With transition-state theory on r2SCAN+rVV10, we obtain for RuO4 adsorbed on a full inhibitor layer of 1,2,4-triazole (bound by triazole + NH2* → C2H2N3* + NH3; 3.4 per nm²), less one molecule per cell, on a-Si3N4 with 4.3 NH2/nm² and 4.3 NH/nm² (cell footprint 1.16 nm², gas pressure set to 10 Pa) (remark: not checked against measurements; one patch of a glass that a learned potential made; the slab has a lower form; with estimated vibrations) a log₁₀ of the equilibrium fractional surface coverage of the undissociated molecule at 250 °C, reactions excluded of -6.2.
Calculations on phenol adsorbed on amorphous SiO2 surface bearing 4.1 OH groups per nm² (cell footprint 1.45 nm², gas pressure set to 10 Pa) with transition-state theory on r2SCAN+rVV10 (remark: not checked against measurements; one patch of a glass that a learned potential made; the reference surface relaxed to a lower form; the slab has a lower form) yield a log₁₀ of the equilibrium fractional surface coverage of the undissociated molecule at 250 °C, reactions excluded of -3.8.
With transition-state theory on rev-vdW-DF2//r2SCAN+rVV10, we obtain for (cyclopentadienyl)tris(dimethylamido)hafnium adsorbed on a full inhibitor layer of HCOOH (bound by HCOOH → CHO2* + ½ H2; 7.4 per nm²) on clean (110) facet of W (cell footprint 1.48 nm², gas pressure set to 10 Pa) (remark: not checked against measurements; with estimated vibrations) a log₁₀ of the equilibrium fractional surface coverage of the undissociated molecule at 250 °C, reactions excluded of -12.5.
With transition-state theory on optB88-vdW//r2SCAN+rVV10, we obtain for tetrakis(dimethylamido)titanium adsorbed on a full inhibitor layer of bis(dimethylamino)dimethylsilane (bound by SiMe2(NMe2)2 → SiC6H17N2* + ½ H2; 1.9 per nm²), less one molecule per cell, on clean (0001) facet of Ru (cell footprint 1.57 nm², gas pressure set to 10 Pa) (remark: not checked against measurements; it binds more strongly between the inhibitors; rates may be too high at low temperature; with estimated vibrations) a log₁₀ of the equilibrium fractional surface coverage of the undissociated molecule at 250 °C, reactions excluded of -3.0.